First-principles data

When the reaction Ru(Me-amd)* → Ru(CH3NC(CH3)NCH2)* + H* on Ru(10-11) (Me-amd: N,N'-dimethylacetamidinate) is calculated with harmonic transition-state theory on rev-vdW-DF2 (remark: this method missed its lab check on barriers), the log10 of the forward rate constant in s⁻¹ (200 °C) is 8.5, the log10 of the forward rate constant in s⁻¹ (300 °C) is 9.4, the log10 of the forward rate constant in s⁻¹ (400 °C) is 10.1 and the log10 of the backward rate constant in s⁻¹ (300 °C, per site at unit coverages) is 4.8.

We ran harmonic transition-state theory on r²SCAN+rVV10//rev-vdW-DF2 on loss of one Br atom from adsorbed MoOBr4 to the surface, forming MoOBr3* and Br*, on Si-terminated Mo3Si(110) (remark: the same calculation in rev-vdW-DF2 missed its lab check on barriers) and found that its log10 of the forward rate constant in s⁻¹ (200 °C) is 11.4, its log10 of the forward rate constant in s⁻¹ (300 °C) is 11.6, its log10 of the forward rate constant in s⁻¹ (400 °C) is 11.7, its log10 of the backward rate constant in s⁻¹ (300 °C, per site at unit coverages) is 5.1 and its log10 of the reaction probability per collision from the gas (300 °C) is 0.0.

When the reaction cyclo[CCHCHCHCH]* → CHCHCHCHC* on Ru/Si-terminated CsCl-type RuSi(110) is calculated with harmonic transition-state theory on RPBE//rev-vdW-DF2, the log10 of the forward rate constant in s⁻¹ (200 °C) is -1.2, the log10 of the forward rate constant in s⁻¹ (300 °C) is 1.3 and the log10 of the forward rate constant in s⁻¹ (400 °C) is 3.1.

When bond scission in Al(CH3)3* to give Al(CH3)2* and CH3* on Al-terminated θ-CuAl2(001) with a pre-existing acac adlayer of 2.2 ligands per nm² (1.83 nm² cell, acac: acetylacetonate) is calculated with harmonic transition-state theory on r²SCAN+rVV10//rev-vdW-DF2 (remark: the same calculation in rev-vdW-DF2 missed its lab check on clean surfaces' barriers; the layer has a lower arrangement that the search missed; the layer rearranges into a higher form than its reference, and a lower one may exist; the barrier may be too low, as DFT didn't follow the whole path; getting through the layer probably has a higher barrier), the log10 of the forward rate constant in s⁻¹ (200 °C) is 0.7, the log10 of the forward rate constant in s⁻¹ (300 °C) is 2.2, the log10 of the forward rate constant in s⁻¹ (400 °C) is 3.3 and the log10 of the reaction probability per collision from the gas (300 °C, if the layer doesn't block it) is -9.9.

When the loss of one H atom from adsorbed CCHCHCHCCC to the Mo(110) surface, leaving CCCHCHCCC* and H* is calculated with harmonic transition-state theory on r²SCAN+rVV10//rev-vdW-DF2 (remark: the same calculation in rev-vdW-DF2 missed its lab check on barriers; the barrier may be far too high, as the path may not begin at the reactant's lowest pose), the log10 of the forward rate constant in s⁻¹ (200 °C) is 8.8, the log10 of the forward rate constant in s⁻¹ (300 °C) is 9.5, the log10 of the forward rate constant in s⁻¹ (400 °C) is 10.0 and the log10 of the backward rate constant in s⁻¹ (300 °C, per site at unit coverages) is 3.2.

We ran harmonic transition-state theory on optB88-vdW//rev-vdW-DF2 on the elementary step Rh(cyclo[CCHCHCHCH])(ads) → Rh(ads) + cyclo[CCHCHCHCH](ads) on the Rh(111) surface (remark: the same calculation in rev-vdW-DF2 missed its lab check on barriers) and found that its log10 of the forward rate constant in s⁻¹ (200 °C) is 3.6, its log10 of the forward rate constant in s⁻¹ (300 °C) is 5.2, its log10 of the forward rate constant in s⁻¹ (400 °C) is 6.4 and its log10 of the backward rate constant in s⁻¹ (300 °C, per site at unit coverages) is 11.7.

When CH2NH(a) → CH2(a) + NH(a), NiSi(111), Ni/Si termination is calculated with harmonic transition-state theory on rev-vdW-DF2 (remark: this method missed its lab check on barriers), the log10 of the forward rate constant in s⁻¹ (200 °C) is 2.3, the log10 of the forward rate constant in s⁻¹ (300 °C) is 4.4, the log10 of the forward rate constant in s⁻¹ (400 °C) is 5.8, the log10 of the backward rate constant in s⁻¹ (300 °C, per site at unit coverages) is 0.9 and the log10 of the reaction probability per collision from the gas (300 °C) is 0.0.

When the reaction Ir(acac)(CO)2* + O* → Ir(CH3C(O)CC(CH3)O)(CO)2* + OH* on Ir(111) precovered with 7.4 O per nm² (1.61 nm² cell, acac: acetylacetonate) is calculated with harmonic transition-state theory on RPBE//rev-vdW-DF2 (remark: may be too fast, as any rise to the separated fragments isn't counted), the log10 of the forward rate constant in s⁻¹ (200 °C, per site at unit coverages) is -12.5, the log10 of the forward rate constant in s⁻¹ (300 °C, per site at unit coverages) is -8.3 and the log10 of the forward rate constant in s⁻¹ (400 °C, per site at unit coverages) is -5.3.

When the dissociation of adsorbed CH3N into adsorbed CH2N and H on Si/Ti-terminated C54 TiSi2(131) (a < b < c setting) is calculated with harmonic transition-state theory on optB88-vdW//rev-vdW-DF2 (remark: the same calculation in rev-vdW-DF2 missed its lab check on barriers), the log10 of the forward rate constant in s⁻¹ (200 °C) is 5.2, the log10 of the forward rate constant in s⁻¹ (300 °C) is 6.5, the log10 of the forward rate constant in s⁻¹ (400 °C) is 7.3 and the log10 of the backward rate constant in s⁻¹ (300 °C, per site at unit coverages) is 9.1.

We ran harmonic transition-state theory on rev-vdW-DF2 on Al(N(CH3)2)Br* → AlBr* + N(CH3)2* on the Al/Sc-terminated Al3Sc(111) surface (remark: this method missed its lab check on barriers; no saddle was found on the path) and found that its log10 of the forward rate constant in s⁻¹ (200 °C) is 7.3, its log10 of the forward rate constant in s⁻¹ (300 °C) is 8.7, its log10 of the forward rate constant in s⁻¹ (400 °C) is 9.6 and its log10 of the backward rate constant in s⁻¹ (300 °C, per site at unit coverages) is 11.6.

When the reaction CH3CHNHCH3* → CH3CNHCH3* + H* on Ni-terminated δ-Ni2Si(100) (axes b < a < c) is calculated with harmonic transition-state theory on optB88-vdW//rev-vdW-DF2 (remark: the same calculation in rev-vdW-DF2 missed its lab check on barriers), the log10 of the forward rate constant in s⁻¹ (200 °C) is 6.0, the log10 of the forward rate constant in s⁻¹ (300 °C) is 7.4, the log10 of the forward rate constant in s⁻¹ (400 °C) is 8.4 and the log10 of the backward rate constant in s⁻¹ (300 °C, per site at unit coverages) is 8.1.

When the decomposition of SiHF* into SiH* and F* over the Mo/Si-terminated (110) facet of MoSi2 in its tetragonal phase is calculated with harmonic transition-state theory on rev-vdW-DF2 (remark: this method missed its lab check on barriers), the log10 of the forward rate constant in s⁻¹ (200 °C) is 4.2, the log10 of the forward rate constant in s⁻¹ (300 °C) is 5.7, the log10 of the forward rate constant in s⁻¹ (400 °C) is 6.8 and the log10 of the backward rate constant in s⁻¹ (300 °C, per site at unit coverages) is 7.8.

We ran harmonic transition-state theory on rev-vdW-DF2 on the reaction Al(hfac)(CH3)* → Al(hfac)* + CH3* on Cu(111) (hfac: hexafluoroacetylacetonate) (remark: this method missed its lab check on barriers) and found that its log10 of the forward rate constant in s⁻¹ (200 °C) is 2.8, its log10 of the forward rate constant in s⁻¹ (300 °C) is 4.4, its log10 of the forward rate constant in s⁻¹ (400 °C) is 5.6 and its log10 of the backward rate constant in s⁻¹ (300 °C, per site at unit coverages) is 10.6.

We ran harmonic transition-state theory on rev-vdW-DF2 on the conversion of adsorbed Al(C2H5)2 and adsorbed Ta(CH3)3Cl2 into adsorbed Al(C2H5)2Cl and adsorbed Ta(CH3)3Cl on Al-terminated Al3Ta(110) (remark: this method missed its lab check on barriers; an adsorbed state has a lower form, perhaps behind a barrier; a lower minimum lies just before the saddle) and found that its log10 of the forward rate constant in s⁻¹ (200 °C, per site at unit coverages) is 13.0, its log10 of the forward rate constant in s⁻¹ (300 °C, per site at unit coverages) is 13.1 and its log10 of the forward rate constant in s⁻¹ (400 °C, per site at unit coverages) is 13.1.

We ran harmonic transition-state theory on r²SCAN+rVV10//rev-vdW-DF2 on the reaction Mo(NH3)Cl3* → Mo(HCl)(NH2)Cl2* on Mo/N-terminated β-Mo2N(001) (remark: the same calculation in rev-vdW-DF2 missed its lab check on barriers; the surface itself rearranges; the barrier may be far too high, as the path may not begin at the reactant's lowest pose; only an estimate, as no saddle converged) and found that its log10 of the forward rate constant in s⁻¹ (200 °C) is -3.0, its log10 of the forward rate constant in s⁻¹ (300 °C) is -0.1, its log10 of the forward rate constant in s⁻¹ (400 °C) is 1.9 and its log10 of the backward rate constant in s⁻¹ (300 °C) is 10.7.